HSE gives Y₃ScO₆ in R3̄, rhombohedral (at 4 GPa) a cell parameter a of 9.354 Å, a c of 10.85 Å, a crystal density of 4.942 g/cm3, a mean nearest-neighbour distance of 2.133 Å, a shortest Sc nearest-neighbour distance of 2.087 Å and a distance from Sc to its farthest first-shell neighbor of 2.124 Å.
GGA-PBEsol gives AlB2-type PuB2 in P6/mmm (+1% uniaxial strain along [0001]) (remark: not the ground state) a cell parameter a of 3.104 Å, a c of 3.980 Å, a crystal density of 13.28 g/cm3, a mean nearest-neighbour distance of 2.087 Å, a shortest Pu nearest-neighbour distance of 2.678 Å and a distance from Pu to its farthest first-shell neighbor of 2.678 Å. As measured, unstrained PuB2 (hexagonal, P6/mmm) has a = 3.19 Å and a density of 12.67 g/cm³ (theoretical density).
GGA-PBEsol predicts that Sr₃Cu₂Zn₂Sb₄ in P3̄m1, trigonal has a cell parameter a of 4.481 Å, a c of 16.32 Å, a crystal density of 5.899 g/cm3 and a mean nearest-neighbour distance of 2.824 Å.
GGA-PBEsol predicts that Fe₆Pt₅Ni in Immm, orthorhombic has a cell parameter a of 3.744 Å, a lattice parameter b of 7.418 Å, a c of 11.24 Å, a crystal density of 14.56 g/cm3 and a mean nearest-neighbour distance of 2.593 Å.
GGA-PBEsol gives TeSe₃O₈ in C2, monoclinic a cell parameter a of 6.983 Å, a lattice parameter b of 6.822 Å, a c of 7.050 Å, a crystal density of 4.873 g/cm3, a mean nearest-neighbour distance of 1.754 Å and a β (conventional cell) of 91.86 degrees.
r²SCAN gives Au₅Cu₃ in I4mm, tetragonal a cell parameter a of 4.008 Å, a c of 15.30 Å, a crystal density of 15.88 g/cm3, a mean nearest-neighbour distance of 2.675 Å, a shortest Cu nearest-neighbour distance of 2.595 Å and a distance from Cu to its farthest first-shell neighbor of 2.835 Å.
r2SCAN+rVV10 gives Si₂H₇NS in Cc, monoclinic (+1.5% biaxial strain in the (001) plane) a cell parameter a of 6.262 Å, a lattice parameter b of 10.67 Å, a c of 8.342 Å, a crystal density of 1.352 g/cm3, a mean nearest-neighbour distance of 1.376 Å and a shortest N nearest-neighbour distance of 1.028 Å.
GGA-PBEsol predicts that CdCr₂SnO₆ in R3, rhombohedral has a cell parameter a of 5.246 Å, a c of 13.72 Å, a crystal density of 6.567 g/cm3 and a mean nearest-neighbour distance of 1.993 Å.
HSE predicts that Ta₂O₅ in C2/m, monoclinic (-0.75% biaxial strain in the (010) plane) has a cell parameter a of 8.544 Å, a lattice parameter b of 6.721 Å, a c of 5.839 Å, a crystal density of 5.861 g/cm3, a mean nearest-neighbour distance of 1.870 Å and a shortest Ta nearest-neighbour distance of 1.848 Å. Experimentally, unstrained Ta2O5 (phase not stated) has a density of 8.2 g/cm³ (given as specific gravity).
r²SCAN predicts that RbRuO₃ in R3̄m, rhombohedral has a cell parameter a of 5.401 Å, a c of 18.14 Å, a crystal density of 5.099 g/cm3 and a mean nearest-neighbour distance of 2.143 Å.
GGA-PBEsol gives MoFe₂Pt₃ in P4/mmm, tetragonal a cell parameter a of 2.702 Å, a c of 11.44 Å, a crystal density of 15.77 g/cm3, a mean nearest-neighbour distance of 2.671 Å, a shortest Fe nearest-neighbour distance of 2.651 Å and a distance from Fe to its farthest first-shell neighbor of 2.702 Å.
r²SCAN gives Ti₄InN₂S in P6̄m2, hexagonal (-1.2% biaxial strain in the (11-20) plane) a cell parameter a of 3.111 Å, a c of 12.33 Å, a crystal density of 5.832 g/cm3, a mean nearest-neighbour distance of 2.236 Å, a shortest Ti nearest-neighbour distance of 2.062 Å and a distance from Ti to its farthest first-shell neighbor of 2.131 Å.